First-principles data

- Ta<sub>5</sub>N<sub>6</sub> (#193), point defect H<sub>i</sub>: r²SCAN H–host binding energy for a single guest atom -0.60 eV, volume change on inserting one H atom 2.5 Å^3, change in total magnetic moment of the cell on adding one H atom 0.00 μB
- Li<sub>6</sub>MgSiAs<sub>4</sub> (#121): r²SCAN modulus of elasticity in shear 36 GPa, Young modulus 84 GPa
- Na2BaTe2 (P-3m1), Sb on Te's site: the study of a defect (r²SCAN, against HSE06's band edges) energy of formation of the defect with the Fermi energy at the gap centre, in the growth limit that favours it 0.60 eV
- HfMo7N12 (Cm): PBEsol bulk modulus K 239 GPa